{"compound": "F₆RaRb", "space_group": "Pm3̄, No. 200", "method": "mBEEF", "remark": "doubtful: it includes the strain energy of another functional's geometry", "formation energy per atom [eV/atom]": -2.11}